DFT results

formula & space group & method & result \\
\hline
ordered Sc$_{2}$Ge$_{0.75}$Si$_{0.25}$Te & R-3m & r²SCAN & occupation n_3d per Sc atom 1.8; occupied Sc 3d band center relative to the Fermi level -2.07 eV; occupation n_4s per Ge atom 1.5; occupied Ge 4s band center relative to the Fermi level -8.12 eV; occupation n_4p per Ge atom 3.4; occupied Ge 4p band center relative to the Fermi level -1.64 eV \\
Ca3MgIn2 & Cmmm & r²SCAN & occupation n_5s per In atom 1.6; occupied In 5s band center relative to the Fermi level -5.20 eV; occupation n_5p per In atom 3.1; occupied In 5p band center relative to the Fermi level -1.39 eV \\
Ba$_{2}$Mg$_{12}$In$_{7}$ & P-3 & r²SCAN & occupation n_5p per Ba atom 6.0; occupied Ba 5p band center relative to the Fermi level -13.87 eV; occupation n_5s per In atom 1.7; occupied In 5s band center relative to the Fermi level -5.60 eV; occupation n_5p per In atom 3.6; occupied In 5p band center relative to the Fermi level -1.80 eV \\
LaRh$_{3}$Zn$_{2}$ & P6/mmm & r²SCAN & occupation n_3d per Zn atom 9.9; occupied Zn 3d band center relative to the Fermi level -7.13 eV \\
C$_{7}$H$_{12}$Cl$_{6}$N$_{6}$O$_{6}$ & C2 & r²SCAN+rVV10 & occupation n_2p per C atom 1.9; carbon 2p band centre (filled states only, valence band top at zero) -6.31 eV; occupation n_1s per H atom 0.5; hydrogen 1s band centre (filled states only, valence band top at zero) -7.39 eV; occupation n_2p per O atom 4.8; oxygen 2p band centre (filled states only, valence band top at zero) -3.00 eV \\
Y$_{2}$TiPt$_{4}$Si$_{3}$ & P-4m2 & r²SCAN & occupation n_3p per Si atom 3.0; occupied Si 3p band center relative to the Fermi level -4.01 eV \\
Ni$_{3}$Pt & Pmm2 & r²SCAN & occupation n_3d per Ni atom 8.8; occupied Ni 3d band center relative to the Fermi level -2.13 eV; occupation n_5d per Pt atom 9.0; occupied Pt 5d band center relative to the Fermi level -4.19 eV \\
MgAg$_{2}$Al & P4/mmm & r²SCAN & occupation n_4d per Ag atom 9.8; occupied Ag 4d band center relative to the Fermi level -5.96 eV; occupation n_3p per Al atom 2.7; occupied Al 3p band center relative to the Fermi level -3.98 eV \\
Sr3CaIrO6 & R-3c & r²SCAN & occupation n_5d per Ir atom 6.7; iridium 5d band centre (filled states only, valence band top at zero) -3.61 eV; occupation n_2p per O atom 5.2; oxygen 2p band centre (filled states only, valence band top at zero) -3.39 eV \\
LaNiSi$_{2}$ & Cmcm & r²SCAN & occupation n_5d per La atom 2.4; occupied La 5d band center relative to the Fermi level -2.79 eV; occupation n_4f per La atom 0.2; occupied La 4f band center relative to the Fermi level -1.92 eV; occupation n_3d per Ni atom 8.8; occupied Ni 3d band center relative to the Fermi level -2.33 eV \\
ZnVO$_{3}$F & P2$_{1}$/m & r²SCAN & occupation n_3d per Zn atom 9.9; zinc 3d band centre (filled states only, valence band top at zero) -3.94 eV; occupation n_3d per V atom 2.9; vanadium 3d band centre (filled states only, valence band top at zero) -3.32 eV; occupation n_2p per O atom 4.8; oxygen 2p band centre (filled states only, valence band top at zero) -2.43 eV \\
Ca3MgGa2 & P4/mmm & r²SCAN & occupation n_4s per Ga atom 1.6; occupied Ga 4s band center relative to the Fermi level -5.83 eV; occupation n_4p per Ga atom 2.9; occupied Ga 4p band center relative to the Fermi level -1.41 eV \\
V$_{2}$CoPt$_{2}$ & C2/m & r²SCAN & occupation n_3d per V atom 3.9; occupied V 3d band center relative to the Fermi level -2.08 eV; occupation n_3d per Co atom 7.7; occupied Co 3d band center relative to the Fermi level -2.26 eV; occupation n_5d per Pt atom 8.9; occupied Pt 5d band center relative to the Fermi level -4.29 eV \\
C$_{10}$H$_{6}$Cl$_{6}$CoN$_{2}$ & P-4b2 & r²SCAN+rVV10 & occupation n_1s per H atom 0.7; hydrogen 1s band centre (filled states only, valence band top at zero) -6.83 eV; occupation n_3p per Cl atom 5.2; chlorine 3p band centre (filled states only, valence band top at zero) -3.31 eV \\
MgZr(SO$_{4}$)$_{3}$ & R3c & r²SCAN & occupation n_4d per Zr atom 1.8; zirconium 4d band centre (filled states only, valence band top at zero) -4.56 eV; occupation n_3p per S atom 1.2; sulfur 3p band centre (filled states only, valence band top at zero) -6.24 eV; occupation n_2p per O atom 4.9; oxygen 2p band centre (filled states only, valence band top at zero) -2.95 eV \\
La$_{5}$Mg$_{4}$Ga & P4/mmm & r²SCAN & occupation n_5d per La atom 2.6; occupied La 5d band center relative to the Fermi level -1.20 eV; occupation n_4f per La atom 0.1; occupied La 4f band center relative to the Fermi level -0.71 eV; occupation n_4s per Ga atom 1.2; occupied Ga 4s band center relative to the Fermi level -5.97 eV \\